Computed values

Calculations on a wurtzite-phase GaN(0001) layer between two vanadium (110) contacts held at the same potential (8 cation planes, bcc V electrodes strained to the film, single domain) with PBEsol with a finer k-mesh on r2SCAN+rVV10 geometries (remark: the same calculation in r2SCAN+rVV10 missed its lab check; an interface reacted; a band edge is near the Fermi level in r2SCAN+rVV10, so carriers may spill into the film; includes any change in the interface's bonding) yield a change in electron barrier height on polarisation reversal (pointing away from the electrode minus towards it) of -1.05 eV.
With TASK on r2SCAN+rVV10 geometries, we obtain for a wurtzite-phase Al0.67Sc0.33N(0001) layer between two platinum (111) contacts held at the same potential (8 cation planes thick, ordered alloy with zigzag chains of the rarer cation, fcc Pt strained to fit the film, abrupt single-domain model, with Mo in place of the metal of the electrode's first plane at its top interface, at the top electrode) (remark: the same calculation in r2SCAN+rVV10 missed its lab check; an electrode reconstructed; includes any change in the interface's bonding) a change in electron barrier height on polarisation reversal (pointing away from the electrode minus towards it) of -0.77 eV.
With PBEsol with a finer k-mesh on r2SCAN+rVV10 geometries, we obtain for a short-circuited SrVO3(001)/Hf0.5Zr0.5O2(001)/SrVO3(001) capacitor with a polar Pca2_1 film and SrO-terminated electrodes (8 cation planes thick, ordered alloy, cubic perovskite SrVO3 strained to fit the film, abrupt single-domain model, polarization counted from cubic fluorite) (remark: the same calculation in r2SCAN+rVV10 missed its lab check; the electrode is strained by up to 6.8%; sensitive to spin; includes any change in the interface's bonding) a change in electron barrier height on polarisation reversal (pointing away from the electrode minus towards it) of -0.75 eV.
Calculations on a ferroelectric Pca2_1 Hf0.5Zr0.5O2(001) film sandwiched between Ta-terminated TaN(111) electrodes under short-circuit conditions (8 cation planes thick, ordered alloy, rock-salt TaN strained to fit the film, abrupt single-domain model, polarization counted from cubic fluorite, with 1 O added for each outermost cation at its top interface, at the top electrode) with TASK on r2SCAN+rVV10 geometries (remark: the same calculation in r2SCAN+rVV10 missed its lab check; an electrode reconstructed; includes any change in the interface's bonding) yield a change in electron barrier height on polarisation reversal (pointing away from the electrode minus towards it) of 0.31 eV.
Calculations on a shorted FeCAP made of (001)-oriented Pca21 Hf0.5Zr0.5O2 and Pd(110) electrodes (thickness = 8 cation planes, ordered alloy configuration, misfit strain applied to the fcc Pd electrodes, abrupt interfaces and a single domain assumed, polarization w.r.t. nonpolar cubic fluorite) with PBEsol on r2SCAN+rVV10 geometries (remark: the same calculation in r2SCAN+rVV10 missed its lab check; an electrode reconstructed; includes any change in the interface's bonding) yield a change in electron barrier height on polarisation reversal (pointing away from the electrode minus towards it) of -0.49 eV.
With PBEsol on r2SCAN+rVV10 geometries, we obtain for a shorted Hf0.5Zr0.5O2-based FeCAP (Pca21 phase, (001) orientation) with WSi2(001) electrodes terminated by silicon (8 cation planes thick, ordered alloy, tetragonal WSi2 strained to fit the film, abrupt single-domain model, polarization counted from cubic fluorite) (remark: the same calculation in r2SCAN+rVV10 missed its lab check; includes any change in the interface's bonding) a change in electron barrier height on polarisation reversal (pointing away from the electrode minus towards it) of -0.86 eV.
Calculations on a shorted capacitor of wurtzite Al0.67Sc0.33N (0001) on Pt(111) and under Hf-ended HfN(111) (8 cation planes thick, ordered alloy with zigzag chains of the rarer cation, fcc Pt and rock-salt HfN strained to fit the film, abrupt single-domain model, at the bottom electrode) with spin-polarized r2SCAN+rVV10 on geometries relaxed without spin (remark: the same calculation in r2SCAN+rVV10 missed its lab check; includes any change in the interface's bonding) yield a change in electron barrier height on polarisation reversal (pointing away from the electrode minus towards it) of -0.61 eV.
Calculations on a shorted FeCAP made of (001)-oriented Pca21 ZrO2 and Hf(0001) electrodes (8-cation-plane film, Hf (hcp) strained to match, abrupt contacts, single-domain state, P vs. cubic fluorite) with r2SCAN+rVV10 (remark: this method missed its lab check; includes any change in the interface's bonding) yield a change in electron barrier height on polarisation reversal (pointing away from the electrode minus towards it) of 0.15 eV and an effective electrode screening length (λ_eff) of 0.012 Å.